First-principles data

zinc-blende copper(I) chloride in F-43m | r2SCAN | E_f: -0.55 eV/atom; vs expt.: formation enthalpy -137.2 kJ/mol (nantokite, 298 K)
CuSe2TlZn in I-4m2 | r2SCAN | E_f: -0.49 eV/atom
Ca2Pd3Sb4 in I4/mmm | r2SCAN | E_f: -0.77 eV/atom
Ba3TaO4(AsO4) in R3m | r2SCAN | E_f: -2.87 eV/atom